formula & symmetry & case & method & result \\
\hline
FeRuScTa & P4mm & Mössbauer hyperfine parameters of 99Ru & DFT-r2SCAN & Ru Mössbauer shift δ (w.r.t. Ru metal) -0.01 mm/s; Ru quadrupole coupling constant 0.10 mm/s; electric field gradient (EFG) Vzz at ruthenium nuclei 1.35 ×10²¹ V/m²; EFG asymmetry parameter η at the Ru site 0.00 \\
CoRuTiZn & F-43m & - & DFT-r2SCAN & average volume per atom 13.1 Å³/atom \\
Al12CuY4 & Im-3m & - & DFT-r2SCAN & mean Bader effective charge QB of Y 1.35 e; mean Bader effective charge QB of Cu -2.03 e; mean Bader effective charge QB of Al -0.28 e \\
Ce2IrNi & P2_1/m & - & DFT-r2SCAN & ⟨V_Bader⟩(Ce) 20.2 Å3; ⟨V_Bader⟩(Ni) 18.6 Å3; ⟨V_Bader⟩(Ir) 25.7 Å3 \\